* rutile TiO2 with 2 Al for Ti and 2 interstitial H in 8 formula units, lowest arrangement found, stress-free, space group P1, the ideal rutile cell's axes a ≤ b: r2SCAN+rVV10 (remark: not checked against measurements) a-axis length 4.478 Å, lattice parameter b 4.677 Å, lattice parameter c 2.922 Å, cell volume divided by the number of formula units 30.58 Å^3, maximum angular distortion of the unit cell from 90° 1.8 °
* zb-Al0.75Sc0.25N:In with In on 2.08% of cation sites, stress-free, Al35Sc12InN48 SQS supercell, one configuration: DFT (LDA) (remark: not checked against measurements) cell length a 4.470 Å
* polar o-ZrO2 co-doped on the cation sublattice with Sc (3.12%) and V (3.12%), stress-free, Zr30ScVO64 SQS supercell, one configuration: DFT-PBEsol (remark: not checked against measurements) cell length a 5.265 Å, lattice constant b 5.040 Å, lattice constant c 5.065 Å
* wurtzite-type ZnO with magnesium substituted on 50% of the cation sites, stress-free, Zn24Mg24O48 SQS supercell, one configuration: r2SCAN+rVV10 (remark: not checked against measurements) cell length a 3.247 Å, lattice constant c 5.132 Å
* rock salt Ga0.75Sc0.25N with Al on 33.3% of the cation sites, stress-free, one quasi-random Ga20Al16Sc12N48 cell: r2SCAN+rVV10 cell length a 4.238 Å
* layered hexagonal AlN alloyed with Sc (41.7% of the cation sublattice), flat layers imposed, epitaxially strained to the (0001) plane of the wurtzite phase at +2% biaxial strain, single Al28Sc20N48 SQS: r2SCAN+rVV10 (remark: not checked against measurements) cell length a 3.374 Å, lattice constant c 4.406 Å
* zinc- and titanium-codoped wurtzite AlN, with 4.17% and 4.17% of cation sites occupied, respectively, stress-free, Al44Zn2Ti2N48 SQS supercell, one configuration: DFT-PBEsol (remark: not checked against measurements) cell length a 3.127 Å, lattice constant c 4.993 Å
* vacancy-compensated Mg-doped Pca2₁ ZrO2, Mg on 6.25% of cation sites and vacancies on 3.12% of O sites, (001) film, ε_xx = ε_yy = 0%, single SQS cell (Zr30Mg2O62): DFT-r2SCAN (remark: not checked against measurements) cell length a 5.257 Å, lattice constant b 5.077 Å, lattice constant c 5.108 Å
* cubic Ni2ZnGe (Fm-3m): DFT-PBEsol cell length a 5.725 Å
* trigonal Hg3NbF6 (P-31m): DFT-r2SCAN (remark: without dispersion, so weakly bound layers or chains may lie too far apart) cell length a 5.111 Å, lattice parameter c 7.505 Å
* orthorhombic CaPtCd (Pnma), c > a > b: DFT-r2SCAN cell length a 7.257 Å, lattice parameter b 4.285 Å, lattice parameter c 8.523 Å
* layered hexagonal AlN co-doped with 8.33 cat% Ca and 8.33 cat% Ge, held flat, stress-free, Al40Ca4Ge4N48 SQS supercell, one configuration: DFT-PBEsol (remark: not checked against measurements) cell length a 3.363 Å, lattice constant c 4.224 Å